DFT results

Compound & Case & Theory & Remark & Result \\
\hline
surface-hydroxylated m-HfO$_2$(-111) (2.3 OH_t and 2.3 OH_br per nm²) & C atom (bonded to 3 H and Si) of intact adsorbed SiMeCl3, surface coverage 0.76 nm⁻² & HSE06 ΔSCF on r²SCAN+rVV10 geometries & its lab check passed, but had no case like this; at best metastable, as a reacted form is lower & binding energy E$_b$ of the carbon 1s level with respect to the vacuum level of the surface without adsorbates (calibrated to one measured line) 289.58 eV \\
a single Al adatom at a close-packed step of Rh(100) & - & transition-state theory on PBEsol & the same calculation in r2SCAN+rVV10 missed its lab check on barriers & terrace diffusion hop rate per path at 25 °C 7.3e-05 s⁻¹; terrace diffusion hop rate per path at 100 °C 0.19 s⁻¹; terrace diffusion hop rate per path at 250 °C 1500 s⁻¹; terrace diffusion hop rate per path at 400 °C 220000 s⁻¹ \\
hydrogen-terminated silicon (110) with one Si-H bond per top-layer atom & etch step Cl2(g) → Cl (held as an anion, near the surface but with no covalent bond to it) + Cl (on the site's neighbour Si), with the surface's Si-Si parted, and Si-H formed (the first reaction of Cl2 near the Si-Si chain bond of (*Si)(*SiH)2SiH), in-plane cell area of 1.25 nm² & rev-vdW-DF2//r²SCAN+rVV10 & not checked against measurements; the path was followed in a higher electronic state & E(product) − E(separated reactants) 0.10 eV \\
near-interface Si dangling bond with two O and one Si back-bonds at SiO$_2$ on Si(111) & 1.4 Å into the amorphous SiO2 from interface 1, total charge +1, reaction: Si-H + H in a bond of the channel → bare Si + H2 & DFT-HSE06 & one path at one site in one model; this method missed its lab check & E$_{TS}$ − E$_{FS}$ 1.09 eV \\